At the rev-vdW-DF2 level, a lone Si adatom on Ti-terminated TiN(111) with nothing else adsorbed (remark: the program warned about an electronic state) shows a distance to the closest Ti atom at the transition state for the easiest surface hop of 2.45 Å, an elevation above the unadsorbed surface's outermost atom at the activated state of the easiest hop of 1.90 Å, a Bader charge at the saddle point of the lowest-barrier hop of -0.94 e and an abs(μ_spin) on the adatom (Hirshfeld, easiest-hop saddle) of 0.01 μB.

According to DFT-PBEsol, an individual Ru atom on the (0001) surface of Ti (remark: the program warned about an electronic state) has a distance to the closest Ti atom at the transition state for the easiest surface hop of 2.23 Å, an elevation above the unadsorbed surface's outermost atom at the activated state of the easiest hop of 1.56 Å and an abs(μ_spin) on the adatom (Hirshfeld, easiest-hop saddle) of 0.01 μB.